r2SCAN+rVV10 predicts that triclinic C34H30N2NiO12 [P-1] has an incompressibility of 24 GPa.
r2SCAN+U gives triclinic Ba2CaV2Si4O14 [P1] an incompressibility of 77 GPa.
DFT-r2SCAN predicts that Zr3Co2Al5 [P4/mbm] has an incompressibility of 136 GPa.
DFT-r2SCAN predicts that HfTi2NiPd3As4 [Pm] has an incompressibility of 140 GPa.